Simulation summary

Q: What does HSE06 give for Ba2CdAs2 (space group Cmc21)?
A: The magnetic moment is 0.00 μ_B/atom.

Task: estimate the HSE06 result for triclinic Cs12Ag6F19 (space group P1).
Answer: calculated Eg (direct) 1.88 eV and mass per unit volume 4.80 g/cm³